{"formula": "SnRh₂(001) surface", "sg": "Pnma, no. 62", "case": "slab thickness = 16.0 Å", "xc": "DFT (r2SCAN)", "mean NN distance [angstrom]": 2.649, "slab thickness between the outermost nuclei [angstrom]": 14.59, "shortest interatomic distance d_min [angstrom]": 2.517}
{"formula": "Rh", "case": "film, in (001) orientation,, ca. 9 Å thick, outermost rhodium exchanged for platinum", "xc": "DFT (PBEsol)", "mean NN distance [angstrom]": 2.674, "thickness excluding van der Waals radii [angstrom]": 7.608, "d_NN between a substituted site and the rest of the film [angstrom]": 2.701}
{"formula": "Sc2HfPd3Ge3", "sg": "Amm2", "case": "(110) surface, 7.3 Å film", "xc": "DFT (r2SCAN)", "mean NN distance [angstrom]": 2.567, "slab thickness between the outermost nuclei [angstrom]": 7.097, "shortest interatomic distance d_min [angstrom]": 2.414}
{"formula": "AlCoLa(010) surface", "sg": "C2/m, no. 12", "case": "slab thickness = 4.4 Å", "xc": "DFT (r2SCAN)", "mean NN distance [angstrom]": 2.317, "slab thickness between the outermost nuclei [angstrom]": 3.294, "shortest interatomic distance d_min [angstrom]": 2.229}
{"formula": "Fe₂Ba₂OSe₂F₂(100) surface", "sg": "I4/mmm, no. 139", "case": "slab thickness = 8.2 Å", "xc": "DFT (PBEsol)", "mean NN distance [angstrom]": 2.347, "slab thickness between the outermost nuclei [angstrom]": 6.538, "shortest interatomic distance d_min [angstrom]": 1.916}
{"formula": "AlBAs2", "sg": "R3m", "case": "(11-20) surface, 9.2 Å film", "xc": "DFT (r2SCAN)", "mean NN distance [angstrom]": 2.189, "slab thickness between the outermost nuclei [angstrom]": 8.572, "shortest interatomic distance d_min [angstrom]": 2.015}
{"formula": "InIr₂Ca₂(100) surface", "sg": "P4/mbm, no. 127", "case": "slab thickness = 13.7 Å", "xc": "DFT (r2SCAN)", "mean NN distance [angstrom]": 2.696, "slab thickness between the outermost nuclei [angstrom]": 12.98, "shortest interatomic distance d_min [angstrom]": 2.404}
{"formula": "In₃Pd₄Hf(100) surface", "sg": "I4/mmm, no. 139", "case": "slab thickness = 11.6 Å", "xc": "DFT (r2SCAN)", "mean NN distance [angstrom]": 2.768, "slab thickness between the outermost nuclei [angstrom]": 9.739, "shortest interatomic distance d_min [angstrom]": 2.669}